{"compound": "Rh2CoAl3", "space_group": "P4/mmm", "method": "r2SCAN meta-GGA", "remark": "doubtful: it includes the strain energy of another functional's geometry", "E_f [eV/atom]": -0.94}